Computed values

BiSbTe3 [#8] (Cm ordered phase, 41% dissimilar pairs) was studied in PBE+D3(BJ), where its lattice constant a equals 20.20 angstrom, its b lattice parameter equals 4.327 angstrom, its c equals 14.17 angstrom, its theoretical density equals 7.282 g cm⁻³, its ⟨d_NN⟩ equals 3.050 angstrom and its angle β between the conventional lattice vectors a and c equals 128.0 deg.

Within GGA-PBE, InGaN2 [#31] (under uniaxial strain of -2% in the [010] direction) is found to have a lattice constant a of 3.412 angstrom, a b lattice parameter of 5.827 angstrom, a c of 5.504 angstrom, a theoretical density of 6.450 g cm⁻³, a ⟨d_NN⟩ of 2.005 angstrom and a distance from gallium to the closest atom in its first coordination shell of 1.936 angstrom.

Within GGA-PBE, InGa4P3As2 [#160] (under uniaxial strain of +2% in the [0001] direction) is found to have a lattice constant a of 4.004 angstrom, a c of 50.50 angstrom, a theoretical density of 4.523 g cm⁻³, a ⟨d_NN⟩ of 2.455 angstrom, a distance from phosphorus to the closest atom in its first coordination shell of 2.415 angstrom and a maximum first-shell P–neighbour separation r_max of 2.602 angstrom.

As measured, AlCu (C2/m) has a density of 5.31 g/cm³ (η). eta2-AlCu [#12] (initially C2/m) was studied in LDA, where its lattice constant a equals 11.82 angstrom, its b lattice parameter equals 4.017 angstrom, its c equals 6.767 angstrom, its theoretical density equals 5.703 g cm⁻³, its ⟨d_NN⟩ equals 2.418 angstrom and its angle β between the conventional lattice vectors a and c equals 124.9 deg.

Pb6S3Se2Te [#123] was studied in GGA-PBEsol, where its lattice constant a equals 4.296 angstrom, its c equals 18.19 angstrom, its theoretical density equals 8.038 g cm⁻³, its ⟨d_NN⟩ equals 2.999 angstrom, its distance from selenium to the closest atom in its first coordination shell equals 2.972 angstrom and its maximum first-shell Se–neighbour separation r_max equals 3.038 angstrom.

Within GGA-PBEsol, ZrTaSiGe [#25] (under biaxial strain of +1% in the (010) plane) is found to have a lattice constant a of 3.762 angstrom, a b lattice parameter of 7.567 angstrom, a c of 4.820 angstrom, a theoretical density of 9.025 g cm⁻³, a ⟨d_NN⟩ of 2.653 angstrom and a distance from zirconium to the closest atom in its first coordination shell of 2.708 angstrom.

Within PBE+U, Zn4CoGaO7 [P63/mmc] is found to have a lattice constant a of 3.254 angstrom and a c of 33.19 angstrom.

Within GGA-PBEsol, In3GaPAs3 [#25] (under biaxial strain of -2% in the (001) plane) is found to have a lattice constant a of 4.104 angstrom, a b lattice parameter of 8.231 angstrom, a c of 6.060 angstrom, a theoretical density of 5.435 g cm⁻³, a ⟨d_NN⟩ of 2.489 angstrom and a distance from indium to the closest atom in its first coordination shell of 2.527 angstrom.

Co2CuAl2 [#166] (under biaxial strain of -1.2% in the (0001) plane) was studied in GGA-PBE, where its lattice constant a equals 2.652 angstrom, its theoretical density equals 6.233 g cm⁻³, its ⟨d_NN⟩ equals 2.476 angstrom and its maximum first-shell Co–neighbour separation r_max equals 2.652 angstrom.

Experimentally, unstrained ZnS (15R, R3m) has a = 3.82, c = 46.8 Å (hexagonal axes). Experimentally, unstrained ZnS (hexagonal, P63mc) has a density of 4.09 g/cm³. 18R-ZnS [R3m] (+1% uniaxial strain along [0001]) was studied in GGA-PBEsol, where its lattice constant a equals 3.778 angstrom, its c equals 56.31 angstrom, its theoretical density equals 4.183 g cm⁻³, its ⟨d_NN⟩ equals 2.323 angstrom, its distance from zinc to the closest atom in its first coordination shell equals 2.322 angstrom and its maximum first-shell Zn–neighbour separation r_max equals 2.334 angstrom.

Experiment gives unstrained Ge3N4 (α, P31c) a = 8.196, c = 5.93 Å and a density of 5.25 g/cm³. Ge3N4 [P31c] (+1.2% uniaxial strain along [0001]) was studied in GGA-PBEsol, where its lattice constant a equals 8.204 angstrom, its c equals 6.020 angstrom, its theoretical density equals 5.185 g cm⁻³, its ⟨d_NN⟩ equals 1.839 angstrom, its distance from germanium to the closest atom in its first coordination shell equals 1.834 angstrom and its maximum first-shell Ge–neighbour separation r_max equals 1.858 angstrom.

TmNi10Ge2 [#129] was studied in GGA-PBE, where its lattice constant a equals 8.220 angstrom and its c equals 4.746 angstrom.

Within GGA-PBE, AlInO3 [#167] (under biaxial strain of +1% in the (0001) plane) is found to have a lattice constant a of 5.283 angstrom, a c of 12.94 angstrom, a theoretical density of 6.045 g cm⁻³, a ⟨d_NN⟩ of 1.976 angstrom, a distance from aluminum to the closest atom in its first coordination shell of 1.944 angstrom and a maximum first-shell Al–neighbour separation r_max of 1.944 angstrom.

TaRu3 [#221] was studied in r²SCAN, where its lattice constant a equals 3.877 angstrom, its theoretical density equals 13.79 g cm⁻³, its ⟨d_NN⟩ equals 2.742 angstrom, its distance from ruthenium to the closest atom in its first coordination shell equals 2.742 angstrom and its maximum first-shell Ru–neighbour separation r_max equals 2.742 angstrom.

As measured, IrSb3 (Im-3) has a = 9.25 Å (skutterudite) and a density of 9.32 g/cm³ (300 K). IrSb3 [Im-3] was studied in r²SCAN, where its lattice constant a equals 9.327 angstrom, its theoretical density equals 9.128 g cm⁻³, its ⟨d_NN⟩ equals 2.636 angstrom, its distance from iridium to the closest atom in its first coordination shell equals 2.636 angstrom and its maximum first-shell Ir–neighbour separation r_max equals 2.636 angstrom.

Sn3Si5 [#215] (at 2 gigapascals) was studied in r²SCAN, where its lattice constant a equals 5.816 angstrom, its theoretical density equals 4.192 g cm⁻³, its ⟨d_NN⟩ equals 2.453 angstrom and its average distance from the Sn site to its 4 nearest neighbors equals 2.565 angstrom.